Th2PuN5 (C2/c); DFT-r2SCAN; volume per atom: 15 Å³/atom
YSn$_5$ (Cmmm); DFT-r2SCAN; volume per atom: 27 Å³/atom
Sr$_3$GaAlGe$_2$ (Imm2); DFT-r2SCAN; volume per atom: 28 Å³/atom
V$_5$MnRu$_4$ (P4/mmm); DFT-r2SCAN; volume per atom: 13 Å³/atom
CoMnO$_3$ (C2/m); r²SCAN+U; volume per atom: 10 Å³/atom
CsCd$_2$VCl$_8$ (P$\bar{1}$); r²SCAN+U+rVV10; volume per atom: 27 Å³/atom
Zr2NiRuBi2 (I-42d); DFT-r2SCAN; volume per atom: 21 Å³/atom
Mn$_3$Rh$_4$Cu (Pmmm); DFT-r2SCAN; volume per atom: 14 Å³/atom
CmZn$_3$As$_3$ (R$\bar{3}$); DFT-r2SCAN; volume per atom: 22 Å³/atom
Y$_2$Ni$_3$Ga$_6$ (P$\bar{6}$2m); DFT-r2SCAN; volume per atom: 17 Å³/atom
YHf (P$\bar{6}$m2); DFT-r2SCAN; volume per atom: 27 Å³/atom
Rb$_2$SmYTe$_4$ (P2/m); r²SCAN+rVV10; volume per atom: 37 Å³/atom